First-principles data

crystal & symmetry & theory & result \\
\hline
Ca₂SnO₄ & Pbam, orthorhombic & r2SCAN & electronic permittivity 3.66; lowest optical vibration at Γ 107 cm⁻¹; highest vibration at Γ, with the longitudinal shift 653 cm⁻¹ \\
Y₃AgAl₃ & C2/m, monoclinic & r2SCAN & largest atomic moment 0.11 μB; magnetisation 0.04 T; size of the spin polarisation at Fermi level 15 %; lead of parallel spins over the best other order 9 meV per magnetic atom \\